{"formula": "Si dangling bond (backed by two O and one Si) with added O near the interface of SiO2 on Si(110)", "case": "depth in a-SiO2 = 1.4 Å, relative to interface 1", "xc": "HSE06", "remark": "one site in one model; shallow levels aren't counted; a lower structure may be missing; the passivant also bonds to other atoms", "stable charge across the gap of Si [e]": -1}